At the hybrid DFT (HSE06) level, Pd<sub>3</sub>ZnO<sub>6</sub> (Cmmm) (-0.5% uniaxial strain parallel to [010]) shows a calculated band gap of 1.17 eV.